Computed values

Within rev-vdW-DF2//r2SCAN+rVV10, the reaction O-H* + PCl3 → O-PCl2* + HCl (first ligand exchange) on α-Al2O3(0001) hydroxylated to 15.3 bridging OH/nm² (1.37 nm² cell) (remark: not checked against measurements) is found to have an adsorption energy prior to reaction (negative values indicate binding) of -0.57 eV, a reaction energy after byproduct desorption, relative to the separated reactants of -0.43 eV, a net energy change from isolated reactants to isolated products at the most favorable site examined of -0.55 eV, a reaction energy from isolated reactants to adsorbed products (before desorption) of -1.03 eV and an energy required to desorb the gaseous product of 0.60 eV. The etch step (*N)2(*NH)SiCl + H2O(g) → (*N)(*NH)SiCl(OH) + *NH (H2O breaking the Si-N back bond (to *N)) on β-Si3N4(0001) with 6.0 Cl and 6.0 NH per nm² (1.50 nm² cell) was studied in RPBE//r2SCAN+rVV10 (remark: not checked against measurements), where its pre-reaction adsorption energy (negative = favorable) equals 0.03 eV, its ΔE_rxn from isolated reactants to product equals 0.88 eV and its reaction energy at the most favourable site found (product relative to separated reactants) equals 0.80 eV. The reaction Ge-H* + SiH2(NEt2)2 → Ge-NEt2* + SiH3(NEt2) (ligand's swap with surface hydrogen) on Ge(100)-(2×1), with one H on each dimer atom (1.28 nm² cell) was studied in RPBE//r2SCAN+rVV10 (remark: not checked against measurements), where its adsorption energy prior to reaction, negative for binding equals 0.50 eV, its net reaction energy including product desorption, from separated reactants to separated products equals 1.05 eV, its reaction energy from separated reactants to adsorbed products, before desorption equals 1.40 eV and its ΔE_des of the gaseous product equals -0.36 eV. Within RPBE//r2SCAN+rVV10, the reaction Zn(C2H5)2(g) → ZnC2H5* + C2H5* (dissociative adsorption; ZnC2H5 goes to the Sb atom and C2H5 to the Ga atom) at two bonded surface atoms (bare Ga and bare Sb) on GaSb(110) surface without adsorbates (1.58 nm² cell) (remark: not checked against measurements) is found to have an adsorption energy prior to reaction, negative for binding of 0.32 eV and an energy of reaction, from isolated reactants to product of -0.21 eV. Within RPBE//r2SCAN+rVV10, the reaction O-Sn(NMe2)3* + H2 → O-SnH(NMe2)2* + HNMe2 (co-reactant's ligand exchange; following O-H* + Sn(NMe2)4 → O-Sn(NMe2)3* + HNMe2; the grafted Sn is bonded to one O of the surface) on α-cristobalite SiO2(101) with 4.9 single silanols per nm² (1.63 nm² cell) (remark: not checked against measurements) is found to have an adsorption energy prior to reaction (negative values indicate binding) of 0.08 eV, a reaction energy after byproduct desorption, relative to the separated reactants of -0.49 eV, a reaction energy from isolated reactants to adsorbed products (before desorption) of 0.02 eV and an energy required to desorb the gaseous product of -0.50 eV. Within r2SCAN+rVV10, the etch step (*Si)2(*SiI)SiI + H2O(g) → (*Si)2SiI(OH) + *SiHI (H2O breaking the Si-Si dimer bond) on Si(100)-(2×1):I with one I per dimer atom (1.18 nm² cell) (remark: not checked against measurements; includes the strain of a crowded layer) is found to have a pre-reaction adsorption energy (negative = favorable) of -0.20 eV and a ΔE_rxn from isolated reactants to product of 0.66 eV. Within rev-vdW-DF2//r2SCAN+rVV10, the reaction NH2* + HCOOH → O2CH* + NH3 (surface group's replacement) on (NH2 + H)/GaN(10-10) at a coverage of one NH2 on each surface Ga and one H on each surface N (0.99 nm² cell) (remark: not checked against measurements) is found to have an adsorption energy prior to reaction (negative values indicate binding) of -0.42 eV, a reaction energy after byproduct desorption, relative to the separated reactants of -0.51 eV, a net energy change from isolated reactants to isolated products at the most favorable site examined of -0.70 eV, a reaction energy from isolated reactants to adsorbed products (before desorption) of -0.89 eV and an energy required to desorb the gaseous product of 0.38 eV. Within RPBE//r2SCAN+rVV10, the reaction O-SnMe(NMe2)2* + H2O → O-SnMe(NMe2)(OH)* + HNMe2 (co-reactant's ligand exchange; following O-H* + SnMe(NMe2)3 → O-SnMe(NMe2)2* + HNMe2; the grafted Sn is bonded to one O and one OH of the surface) on hydroxylated wurtzite ZnO(0001) surface with a bridging OH density of 5.6 nm⁻² (1.08 nm² cell) (remark: not checked against measurements; the polar slab has an unscreened field; the reference surface relaxed to a lower form; the surface rearranged as it relaxed) is found to have an adsorption energy prior to reaction, negative for binding of -0.66 eV, a net reaction energy including product desorption, from separated reactants to separated products of -1.06 eV, a reaction energy from separated reactants to adsorbed products, before desorption of -0.83 eV and a ΔE_des of the gaseous product of -0.23 eV. The etch step (*GeH)(*Si)2SiH + H2O2(g) → (*Si)2SiH(OH) + *GeH(OH) (H2O2 breaking the Si-Ge dimer bond) on H/Si0.5Ge0.5(100)-(2×1) at a coverage of one H on each dimer atom (at the Si that starts bonded to H at 1.49, Si at 2.35, Si at 2.36 and Ge at 2.46 Å, whose 2.46 Å bond breaks, 1.22 nm² cell) was studied in r2SCAN+rVV10 (remark: not checked against measurements; one random arrangement of the alloy), where its pre-reaction adsorption energy (negative = favorable) equals -0.27 eV and its ΔE_rxn from isolated reactants to product equals -4.68 eV. Within RPBE//r2SCAN+rVV10, the etch step (*Si)3CH + CF3(g) → (*Si)3C• + CHF3(g) (CF3• taking H) on 4H-SiC(000-1) surface with each topmost C atom terminated by one H atom (0.98 nm² cell) (remark: not checked against measurements; on the hexagonally stacked one of this polytype's two terraces) is found to have a pre-reaction adsorption energy (negative = favorable) of 0.10 eV, a reaction energy ΔEr (free reactants → free products) of -0.30 eV, a reaction energy from separated reactants to adsorbed products of -0.32 eV and an E_des of the gaseous product of 0.02 eV. Within rev-vdW-DF2//r2SCAN+rVV10, the ligand transfer O* + SOCl2 → O-SOCl* + Cl*, which hands Cl to a top Sc atom (originally bonded to 5 O) on clean bixbyite Sc2O3(111) (1.67 nm² cell) (remark: not checked against measurements) is found to have a pre-reaction adsorption energy, negative for a bound state of -0.87 eV. The reaction O-H* + HfCl4 → O-HfCl3* + HCl (first ligand exchange) on hydroxylated HfO2(-111) of the monoclinic phase, with 2.3 terminal and 2.3 bridging OH groups and 2.3 H2O per nm² (1.31 nm² cell) was studied in RPBE//r2SCAN+rVV10 (remark: not checked against measurements; includes a rearrangement of the surface; other bonds change too), where its adsorption energy prior to reaction (negative values indicate binding) equals -0.48 eV.